* C15 Be$_{2}$Ta, under 9 GPa pressure: DFT-r2SCAN (remark: without LO-TO splitting) maximum zone-center phonon frequency (no LO-TO splitting) 697 cm-1
* CaSe$_{2}$ (space group I4/mmm, No. 139), under uniaxial strain of +3% in the [001] direction: rVV10 (remark: without LO-TO splitting) maximum zone-center phonon frequency (no LO-TO splitting) 234 cm-1